Simulation summary

When Y6CrGe in P4/mmm is calculated with r²SCAN, the calculated density is 4.84 g/cm^3, the formation energy with respect to competing phases is 162 meV per atom, the cohesive energy (E_coh) is 4.16 eV/atom and the DOS at EF is 0.62 per eV per atom.
We ran r²SCAN on Ca2AlAsO6 in P21/c and found that its calculated density is 4.59 g/cm^3, its formation energy with respect to competing phases is 71 meV per atom and its cohesive energy (E_coh) is 5.46 eV/atom.
We ran r²SCAN on Sr4SnO5 in P-1 and found that its calculated density is 5.13 g/cm^3, its formation energy with respect to competing phases is 109 meV per atom and its cohesive energy (E_coh) is 5.07 eV/atom.
We ran r²SCAN on CoGaAl in Cmcm and found that its calculated density is 5.76 g/cm^3, its formation energy with respect to competing phases is 62 meV per atom, its cohesive energy (E_coh) is 4.02 eV/atom and its DOS at EF is 0.32 per eV per atom.
When AlSn3Sb3 in P6_3/mmc is calculated with r2SCAN+rVV10, the calculated density is 6.06 g/cm^3, the formation energy with respect to competing phases is 280 meV per atom, the cohesive energy (E_coh) is 3.01 eV/atom and the DOS at EF is 0.49 per eV per atom.
When Sr3WP4 in P21/c is calculated with r²SCAN, the calculated density is 4.26 g/cm^3, the formation energy with respect to competing phases is 30 meV per atom and the cohesive energy (E_coh) is 4.38 eV/atom.
When Fe11O16 in Imma is calculated with r2SCAN+U, the calculated density is 4.85 g/cm^3 and the formation energy with respect to competing phases is 58 meV per atom.
We ran r²SCAN on B5C2 in P2_1/c and found that its calculated density is 2.63 g/cm^3, its formation energy with respect to competing phases is 2 meV per atom and its cohesive energy (E_coh) is 6.71 eV/atom.
When Bi3V16O32 in P1 is calculated with r2SCAN+U, the calculated density is 5.57 g/cm^3 and the formation energy with respect to competing phases is 13 meV per atom.
When Cr5S8 in C2/m is calculated with r²SCAN, the calculated density is 3.80 g/cm^3, the formation energy with respect to competing phases is 29 meV per atom, the cohesive energy (E_coh) is 4.13 eV/atom and the DOS at EF is 0.20 per eV per atom.
When Te2S in Cm is calculated with r2SCAN+rVV10, the calculated density is 5.43 g/cm^3 and the cohesive energy (E_coh) is 2.65 eV/atom.
We ran r2SCAN+rVV10 on LaMnRuO6 in P312 and found that its calculated density is 5.68 g/cm^3, its formation energy with respect to competing phases is -24 meV per atom and its cohesive energy (E_coh) is 5.76 eV/atom.
When IrPtSnSiSb in P21/c is calculated with r2SCAN+rVV10, the calculated density is 11.08 g/cm^3, the formation energy with respect to competing phases is 48 meV per atom, the cohesive energy (E_coh) is 5.50 eV/atom and the DOS at EF is 0.19 per eV per atom.
When Ca3C3Te in Cmcm is calculated with r2SCAN+rVV10, the calculated density is 2.99 g/cm^3 and the cohesive energy (E_coh) is 5.25 eV/atom.
When Ru2VO6 in P4_2/mnm is calculated with r2SCAN+U, the calculated density is 6.23 g/cm^3 and the DOS at EF is 0.239 per eV per atom.
When praseodymium(III) hydride in C2/m is calculated with r²SCAN, the calculated density is 5.70 g/cm^3. Experiment gives PrH3 (fcc, Fm-3m) a density of 5.56 g/cm³.
When CoAl3 in C2/m is calculated with r²SCAN, the calculated density is 4.07 g/cm^3, the formation energy with respect to competing phases is 1 meV per atom, the cohesive energy (E_coh) is 4.24 eV/atom and the DOS at EF is 0.24 per eV per atom.
When AuInHfO5 in P2_12_12_1 is calculated with r²SCAN, the calculated density is 8.67 g/cm^3, the formation energy with respect to competing phases is 47 meV per atom and the cohesive energy (E_coh) is 5.31 eV/atom.
When In23C40F37 in P1 is calculated with r2SCAN+rVV10, the calculated density is 4.38 g/cm^3, the formation energy with respect to competing phases is 28 meV per atom, the cohesive energy (E_coh) is 5.39 eV/atom and the DOS at EF is 0.00 per eV per atom.
We ran r2SCAN+rVV10 on FeCrTe5 in P21/c and found that its calculated density is 6.73 g/cm^3, its formation energy with respect to competing phases is 31 meV per atom and its DOS at EF is 0.22 per eV per atom.
We ran r2SCAN+rVV10 on MnCr2Te4 in Fd-3m and found that its calculated density is 5.90 g/cm^3, its cohesive energy (E_coh) is 3.49 eV/atom and its DOS at EF is 0.072 per eV per atom.
When ZrB3 in P-62m is calculated with r²SCAN, the calculated density is 5.54 g/cm^3, the formation energy with respect to competing phases is 286 meV per atom, the cohesive energy (E_coh) is 6.58 eV/atom and the DOS at EF is 0.32 per eV per atom.
We ran r²SCAN on BaCrMoTe4 in Pnma and found that its calculated density is 6.37 g/cm^3, its formation energy with respect to competing phases is 116 meV per atom and its cohesive energy (E_coh) is 3.65 eV/atom.
When VBN2 in P6_3mc is calculated with r²SCAN, the calculated density is 5.05 g/cm^3, the formation energy with respect to competing phases is 423 meV per atom and the cohesive energy (E_coh) is 6.05 eV/atom.